Calculated properties

DFT-HSE06 run on Cr(SeO3)F [P-1, triclinic] finished: magnitude of the largest Cr magnetic moment within atomic spheres = 2.42 Bohr magnetons
DFT-r2SCAN run on Ag5ScF8 [C2, monoclinic] finished: elastic stiffness C11 = 79.6 GPa, elastic stiffness C12 = 49.3 GPa, elastic stiffness C13 = 45.2 GPa, elastic stiffness C22 = 98.0 GPa, elastic stiffness C23 = 56.8 GPa, elastic stiffness C33 = 72.9 GPa
DFT-HSE06 run on Rb2AuH3 [C2/c, monoclinic] finished: calculated direct band gap = 1.87 eV, calculated band gap in the presence of spin-orbit coupling = 1.80 eV, calculated Eg^dir (with SOC) = 1.84 eV
DFT-r2SCAN run on Sc5MgIr6 [Immm, orthorhombic] finished: magnesium electric field gradient (Vzz) = 0.03 ×10²¹ V/m²
DFT-r2SCAN run on BaAuZn2 [Cmcm, orthorhombic] finished: first-neighbor distance r(Au–Zn) = 2.66 Å, first-neighbor distance r(Ba–Au) = 3.23 Å
DFT-r2SCAN run on LiTiF5 [C2/c, monoclinic] finished: electron effective mass m* = 6.00 m_e
DFT-r2SCAN run on Hf6Rh5Pd [Immm, orthorhombic] finished: electron occupation of the 5d subshell per hafnium atom = 2.8, occupied Hf 5d band center relative to the Fermi level = -3.20 eV, electron occupation of the 4d subshell per rhodium atom = 8.3, occupied Rh 4d band center relative to the Fermi level = -3.42 eV, electron occupation of the 4d subshell per palladium atom = 9.2, occupied Pd 4d band center relative to the Fermi level = -4.25 eV
r2SCAN+rVV10 run on Ag3PdCl7 [Cm, monoclinic] finished: electron effective mass m* = 1.20 m_e